First-principles data

Calculations on an ordered substitutional alloy with Au occupying 1/16 of the Cu sites in Cu [Fm-3m] (charge-neutral Cu₁₅Au supercell (Im-3m) under uniaxial tensile stress along [110]) with r2SCAN yield a strain energy (at 10% tensile strain) of 26.0 meV/atom.